Simulation summary

Within r2SCAN+rVV10, a gain peak (mostly the O-H stretch of hydrogen-bonded OH bonded to Mo) in the infrared difference spectrum (after less before, reacting groups only, field normal to the surface, 20 cm-1 line width) of the step O-MoCl3(OH)* + H2O → O-MoCl2(OH)2* + HCl (earlier: MoCl5 binds at O-H and loses Cl as HCl, then H2O replaces the grafted group's Cl with OH, releasing HCl) on α-cristobalite SiO2(101) with 4.9 single silanols per nm² (1.6 nm² cell) (remark: not checked against measurements; the product may have lower forms) is found to have an increase in infrared intensity per cell (equivalent single line of the same height) of 120 km/mol.
A gain peak (mostly the O-H stretch of hydrogen-bonded OH bonded to Ga and In) in the infrared difference spectrum (after less before, reacting groups only, field normal to the surface, 20 cm-1 line width) of the step O-SiH2(NEt2)* + H2O → O-SiH2(OH)* + HNEt2 (earlier: SiH2(NEt2)2 binds at O-H and loses NEt2 as HNEt2) on a-InGaZnO4 with 6.9 surface OH sites per nm² (1.2 nm² cell) was studied in r2SCAN+rVV10 (remark: not checked against measurements; one small patch, and a learned potential made the glass; the product may have lower forms), where its increase in infrared intensity per cell (equivalent single line of the same height) equals 13 km/mol.
Within r2SCAN+rVV10, a gain peak (mostly the umbrella of CH3 bonded to N) in the infrared difference spectrum (after less before, reacting groups only, field normal to the surface, 20 cm-1 line width) of the step HfCp(NMe2)3 → Hf(C5H5)(NMe2)2* + NMe2* on bare Si(100), with buckled dimers (p(2×2)) (1.2 nm² cell) (remark: not checked against measurements; the product may have lower forms) is found to have an increase in infrared intensity per cell (equivalent single line of the same height) of 3.6 km/mol.